Simulation summary

Calculations on Y<sub>2</sub>Ni<sub>4</sub>AlSi<sub>3</sub> (P-4m2) (biaxially strained by +1.6% in the (001) plane) with HSE yield a calculated electronic band gap of 0.00 eV. With PET-OMat-S (machine-learned potential), we obtain for Pt<sub>4</sub>Al (I4/m) a K<sub>0</sub> of 218 GPa. With rigid-ion Morse (force field), we obtain for SrCu<sub>2</sub>O<sub>2</sub> (I4<sub>1</sub>/amd) (biaxially strained by +1.5% in the (100) plane) a strain energy E<sub>s</sub> of 3.313 meV/atom and an average of the two in-plane principal stresses (tension taken as positive) of 2.482 GPa. Calculations on In3GaAs2Sb2 (Amm2) with N12 yield a cell volume per atom of 29.9 Å3/atom. Calculations on NiRu<sub>4</sub> (I4/mmm) with r²SCAN yield a heat of formation of 0.15 eV/atom. With HSEsol, we obtain for scheelite-type ZrGeO<sub>4</sub> (biaxially strained by -0.5% in the (001) plane) a calculated electronic band gap of 5.73 eV. Calculations on FeSnPb (Ima2) (ferromagnetic) with HSE yield a cell volume per atom of 22.0 Å3/atom. Calculations on TiMoAlC (P-3m1) with GGA-PBEsol yield a heat of formation of -0.51 eV/atom. With GGA-PBEsol, we obtain for Ta<sub>2</sub>GaC (R-3m) a θ<sub>D</sub> from the mean sound velocity of 325.4 K. Calculations on SrAuP (P6<sub>3</sub>/mmc) with r²SCAN yield a K<sub>0</sub> of 71 GPa. With LDA, we obtain for Au<sub>12</sub>In<sub>3</sub>Sn (P4/mmm) a density of states within about 0.4 eV of the Fermi energy of 0.339 states/eV per atom. With revPBE0, we obtain for SrAu2GeS4 (I222) a 50th-percentile optical transition energy of 6.714 eV. Calculations on KInO<sub>2</sub> (R-3m) (cell parameters taken from AgInO<sub>2</sub>) with LDA yield a calculated electronic band gap of 0.59 eV. Calculations on BaSiF (R-3m) with PET-MAD-S 1.6 (machine-learned potential) yield a VRH shear modulus G of 25.27 GPa, a Hill Young's modulus E<sub>H</sub> of 65.59 GPa, a Voigt-Reuss-Hill Poisson ratio ν<sub>VRH</sub> of 0.298, a v<sub>L</sub> (polycrystal) of 4.436 km s⁻¹, a speed of sound (shear waves, polycrystal) of 2.379 km s⁻¹ and a θ<sub>D</sub> from the mean sound velocity of 278.7 K. With rVV10, we obtain for C<sub>4</sub>H<sub>4</sub>O<sub>2</sub> (P2<sub>1</sub>) (remark: doubtful) a directionally averaged hole effective mass (harmonic mean) of 3.206 m₀. With PET-MAD-S 1.6 (machine-learned potential), we obtain for SnPb<sub>4</sub>Se<sub>5</sub> (R-3m) (+2.4% [1-100] uniaxial strain, lateral dimensions fixed) a strain energy E<sub>s</sub> of 3.714 meV/atom and a uniaxial stress (tension positive) of 1.685 GPa.